Computed values

| Compound | Symmetry | System | Functional | Remark | Result |
|---|---|---|---|---|---|
| rutile MgF2 | P42/mnm | interstitial Si | DD-RSH-CAM | a lower state may be missing; a charge may not be stable; this method missed its lab check on levels | zero-phonon line energy E_ZPL for capture of a hole by the defect with charge +1 10.15 eV; Franck–Condon relaxation energy on hole trapping by the +1 charge state 3.51 eV; mean energy of the phonons coupled to hole capture by a centre of charge +1 44 meV; lower bound on the Huang–Rhys factor S for hole capture in charge state +1 79.2; crossing-point barrier for nonradiative multiphonon hole capture by the center in charge state +1 3.14 eV; emission maximum assuming radiative hole capture by a center of charge +1 6.64 eV |
| the gas-phase reaction Al(C2H5)Cl2 → Al(CH2)Cl2 + CH3 | - | - | a collision-limit estimate on ωB97M-V//PBE0-D3(BJ) with Lindemann falloff | not checked against measurements | common logarithm of an upper bound to k in s⁻¹ at 300 °C, N2 bath gas at 100 Pa -13.4 |
| TiN(111)/o-Hf0.5Zr0.5O2/TiN(111) capacitor with 5.6 excess O atoms/nm² | - | O atom (bonded to 1 Al at 2.14 Å, 2 Ti at 2.19 to 2.42 Å and 2 Hf at 2.20 to 2.32 Å; bonded to the added Al; 1.4 Å outside the electrode's outer plane that the polarization points towards) at Al on Ti's site (in the electrode's outer plane that the polarization points towards) in a stack | LAK ΔSCF on r2SCAN geometries | atoms' shifts narrowly missed their lab check; one small model of the interface; the oxide has a head-to-head domain wall; the shift's zero is unsure by a few tenths of an eV | core-level O 1s binding-energy shift (relative to the mean line 3 to 5.5 Å from the metal in the orthorhombic Hf0.5Zr0.5O2 without the defect) 0.18 eV |
| the gas-phase reaction CoCp(CO) + Si(NH2)(OSiH3)3 → CoH(NHSi(OSiH3)3)Cp(CO) | - | second reactant: a molecular model of an amino group on oxide; surface modeled: silicon oxynitride | PW6B95-D3(BJ)//ωB97X-D3(BJ) | not checked against measurements | 298 K activation enthalpy for the triplet channel measured from the separated-reactant asymptote 117.7 kJ/mol |
| a parallel bilayer of Bi2Se3 on InSe midway between AbbA BcAbC and AbbA CaBcA stacking | - | sites lettered from the bottom, anions in capitals, strained to a common lattice | HSE06-D3(BJ) on r2SCAN+rVV10 geometries | not checked against measurements; rough at this method's coarser settings | electrostatic potential step Δφ across the slab (vacuum above minus below) -2.6 mV |
| SiCl3N(CH3)2/CoSi2(111) (Si-terminated) | - | - | r2SCAN+rVV10//rev-vdW-DF2 | the same calculation in rev-vdW-DF2 missed its lab check | adsorption energy E_ads (negative = bound) -0.66 eV; formation energy referenced to gas-phase CH4, NH3, SiH4, HCl and H2 -1.67 eV |
| the aqueous equilibrium [Mg(H2O)6]²⁺ + C6H4O2²⁻ ⇌ [Mg(C6H4O2)(H2O)4] + 2 H2O | - | ligand, in any protonation state: catecholate | r2SCAN-D4/SMD//B3LYP-D4 with no outer waters | the same calculation in ωB97M-V/SMD missed its lab check; the method's mean absolute error on like measurements is 8.8 log units | log10 of the complex formation constant at 25 °C 19.5 |
| gaseous SiMe3I | - | name: iodotrimethylsilane | ωB97M-V without VV10//ωB97X-D3(BJ) | not checked against measurements | average static electronic dipole polarizability 14.8 Å³ |
| gas-phase reaction MoOF4 + Si(OH)2(OSiH3)2 → Mo(OSi(OH)(OSiH3)2)(OH)F4 | - | second reactant: a molecular model of a geminal silanol; surface modeled: silica | ωB97X-D3(BJ) | - | ΔSr(T = 298 K, P = 1 bar) -189.4 J/(mol K); zero-point energy correction to the reaction enthalpy 6.4 kJ/mol |
| amorphous In-Zn oxide (In:Zn = 1:5) | - | Zn atom (neighbours O at 1.91, 1.96, 2.01 and 2.02 Å; nearest metal In at 2.86 Å; 4.79 Å from the defect) at an O vacancy (charge +1; the missing O was bonded to 4 Zn; nearest metals Zn at 1.8 Å, Zn at 2.1 Å, Zn at 2.3 Å, Zn at 2.6 Å and Zn at 3.6 Å) | LAK on r2SCAN geometries | a learned potential made the glass; it may ionize in a larger cell; this form is never the stable one in HSE06 | local s spin magnetization inside the PAW sphere 0.004 electrons; p-electron spin moment of the atom within its PAW sphere 0.003 electrons; d-orbital spin population in the atom's PAW sphere 0.002 electrons |
| clean silicon (100) surface with p(2×2) dimer buckling | - | band of the rock of CH3 bonded to C (mixed with the C-C stretch of CH3 bonded to C; rock of CH3 bonded to N; the 4th highest in wavenumber of 4 such; 2 modes per cell) at the reacting site after the step Hf(NEtMe)4 → Hf(NEtMe)3* + NEtMe*, 1.2 nm² supercell | DFT-PBEsol | not checked against measurements; the product may have lower forms | surface-normal component of the infrared intensity per cell 14 km/mol |
| unmodified Cu2O (111) surface | - | ordered monolayer of the phosphonic acid C10H6F17O3P (R-PO(OH)2 → RPO3H* + H*, R = 1H,1H,2H,2H-perfluorodecyl, H* on a surface anion) | BEEF-vdW on rev-vdW-DF2 geometries | not checked against measurements; a non-stoichiometric surface may be more stable; a small difference, which magnifies errors; at one density or more, includes a rearrangement of the surface; at one density or more, a proton has passed between the heads, so the equation gives their average form | grafting energy per additional molecule between grafting densities of 2.15 and 3.23 nm⁻² (negative = favourable) -3.5 eV |